Ga-site-doped InGaZnO4 (R3m, Zr/(Zr + Ga) = 4 at.%, N_Zr = 4.9×10²⁰ cm⁻³), Ga and Zn ordered into separate layers, periodic impurities in the neutral charge state, lattice vectors from r2SCAN before doping, SOC off by r²SCAN (remark: not checked against measurements) => calculated intrinsic band gap of the host material 1.749 eV